Calculations on the transition state for protolytic elimination of HCl from Ti(CH3)Cl3 + CH3CH(CH3)OH to form Ti(CH3CH(CH3)O)(CH3)Cl2 in the gas phase (on the singlet potential energy surface) with ωB97X-D3(BJ) yield a length of the breaking Ti–Cl bond of 2.77 Å, a Ti–Cl Mayer BO (bond being broken) of 0.42, a length of the breaking H–O bond of 1.33 Å, a H–O Mayer BO (bond being broken) of 0.27, a length of the developing titanium–oxygen bond of 1.87 Å and a forming-bond Ti-O Mayer BO of 0.77.